First-principles data

Formula & Space group & System & Functional & Remark & Result \\
\hline
YSc$_{5}$WO$_{12}$ & #1 & - & HSE & - & calculated smallest valence-to-conduction band gap at the same k-point 4.776 eV \\
In & R-3m & - & vdW-DF-C09 & - & out-of-plane (c-axis) ρλ product 7.292 10⁻¹⁶ Ω m² \\
InCu & #194 & at 5 GPa & LDA & - & atomic volume 17 Å³/atom \\
ThSe$_{2}$Cl$_{2}$ & #12 & - & r2SCAN+D3(BJ) & without LO-TO splitting & highest phonon wavenumber at q = 0 (without LO–TO splitting) 294 cm⁻¹ \\